| Crystal | Symmetry | Case | Method | Remark | Result |
|---|---|---|---|---|---|
| ordered Ge0.25Si0.75 | No. 115 | scandium incorporated on the germanium sublattice, chemically ordered alloy | DD-RSH-CAM | a charge may not be stable; this method missed its lab check on levels | configuration-coordinate crossing-point barrier for electron capture by the 0 charge state 0.26 eV |
| O vacancy with added S near the amorphous SiO2/amorphous InGaZnO4 interface | - | depth in a-SiO2 = 0.3 Å, relative to interface 1 | TASK | one site in one model; includes a wider rearrangement of the stack; its depth differs with its charge; the same calculation in HSE06 missed its lab check | ε(+2/0) − E_VBM, a-InGaZnO4 0.51 eV |
| gallium vacancy near the interface of SiO2 with the (1-100) surface of GaN | - | 1.5-Å depth into GaN relative to interface 2, bonded to 4 N atoms | r2SCAN | one site in one model; the defect moves or rebonds away from this site; the same calculation in HSE06 missed its lab check | (+3/+1) charge transition level above the VBM of GaN 0.13 eV; (+1/0) charge transition level above the VBM of GaN 0.10 eV |
| ordered Hf0.5Zr0.5O2 | No. 7 | aluminum incorporated on the hafnium sublattice, net magnetization 2 μB (q = +1), 1 μB (q = 0) | HSE06 | the same atoms are lower as another defect; such values missed their lab check | 1D effective phonon energy ħΩ, charge +1, +1/0 CCD 26 meV; E_rel (q = 0, from the q = +1 geometry) 1.54 eV; Huang-Rhys parameter for charge state 0, from the relaxed geometry of charge state +1 42; 1D effective phonon energy ħΩ, charge 0, +1/0 CCD 33 meV; photoluminescence linewidth at 0 K for recombination of a conduction-band electron with the defect in charge state +1 0.49 eV |
| Ir(acac)2* + H* → Ir(acac)* + Hacac* on Ir(100) | - | Hacac: acetylacetone (enol), acac: acetylacetonate | rev-vdW-DF2 | this method missed its lab check; the saddle is only one stage's, and another may be higher; the barrier may be far too high, as the path may not begin at the reactant's lowest pose; DFT didn't follow the whole path; the saddle is mainly another motion than the bond's breaking | barrier height from the separately adsorbed reactants 1.96 eV |
| a-Ga-Zn-O (cation ratio Ga:Zn = 2:1) | - | O atom (bonded to 2 Ga and 1 Zn at 1.82 to 2.05 Å) (the lower in coupling of 2 such), non-defective cell, melt-quench realization 4 | LAK on r²SCAN geometries | such values missed their lab check; a learned potential made the glass | ¹⁷O QCC (C_Q) 4.59 MHz |
| a-Ga-Zn-O (cation ratio Ga:Zn = 1:2) | - | O atom (bonded to 1 Ga and 2 Zn; 2.86 Å from the defect) at an O vacancy (charge 0; the missing O was bonded to 1 Ga and 3 Zn; nearest metals Ga at 1.4 Å, Zn at 1.6 Å, Zn at 2.2 Å, Zn at 2.3 Å and Zn at 3.2 Å) | HSE06 on r²SCAN geometries | such values missed their lab check; a learned potential made the glass | ¹⁷O QCC (C_Q) 3.33 MHz |
| hexagonal lanthanum sesquioxide | No. 164 | oxygen vacancy defect complexed with a hydrogen interstitial, charge -3, spin 1, on the O site with 4 La at a mean 2.39 Å, about C3v symmetry, nucleus: O with 4 La at 2.30 to 2.50 Å, 2.5 Å from the atom with the most spin, mean of 3 alike | PBEsol on HSE06 geometries | not fully relaxed | ¹⁷O A_iso -0.28 MHz; anisotropic ¹⁷O hyperfine coupling constant b (A∥ = a + 2b) -1.23 MHz; C_Q(¹⁷O) -1.31 MHz; Voronoi spin population of the atom 0.094 electrons |
| a-In-Zn-O (cation ratio In:Zn = 5:1) | - | O atom (neighbours Zn at 2.03 Å (which has 4 O), In at 2.15 Å (6 O), In at 2.15 Å (6 O), In at 2.39 Å (6 O)), defect-free, melt-quenched sample 4, broadened by 1 eV, energy scale aligned to the experimental peak of ZnO | LAK with a full core hole on r²SCAN geometries | such values missed their lab check; a learned potential made the glass | O K-edge absorption onset at a cross section of 0.25 Mb 531.32 eV; absorption-weighted mean photon energy ⟨E⟩ at the O K edge from 528 to 548 eV 538.05 eV; O K-edge XANES peak energy (peak 1 of 2) 532.9 eV; O K-edge photoabsorption peak location (no. 2 of 2) 537.2 eV |
| Al vacancy near the Si3N4/Al0.25Ga0.75N interface, polar faces of Al0.25Ga0.75N | - | 1.4 Å deep in Al0.25Ga0.75N from interface 2, the N-polar (000-1) face of Al0.25Ga0.75N in contact with Si3N4, 4-fold N coordinated | HSE06 | one site in one model; includes a wider rearrangement of the stack; this method missed its lab check | (+3/+1) charge transition level above the VBM of Al0.25Ga0.75N 1.29 eV; (+3/+1) charge transition level below the CBM of Al0.25Ga0.75N 2.43 eV; ε(+3/+1) − E_VBM, a-Si3N4 0.81 eV; conduction band minimum of amorphous Si3N4 minus the (+3/+1) charge transition level 3.63 eV; (+1/-1) charge transition level above the VBM of Al0.25Ga0.75N 1.98 eV; (+1/-1) charge transition level below the CBM of Al0.25Ga0.75N 1.74 eV |
| clean GaAs(110) | - | surface As atom (bonded to H and 3 Ga; 0.4 Å below the adsorbate-free surface's top heavy atom) beside the adsorbed product of the step H2 → H* + H* (H2 dissociates at a bond to H), adsorption density 0.74 nm⁻² | r²SCAN ΔSCF on r²SCAN+rVV10 geometries | its lab check passed, but had no case like this; its calibration, in a metal, may not carry over; the product may have lower forms | As 3d5/2 binding energy (referenced to the vacuum level of the adsorbate-free surface, calibrated to one measured line) 46.39 eV |
| rock-salt lead monoselenide | No. 225 | iodine incorporated on the selenium sublattice, Δμ_i = 0 for all elements, relative to the elemental phases | HSE06 | not checked against measurements | defect formation energy at mid-gap 0.29 eV; ground-state defect charge for E_F − E_V = E_g/2 1 e; formation energy at the VBM for charge state +1 -0.07 eV |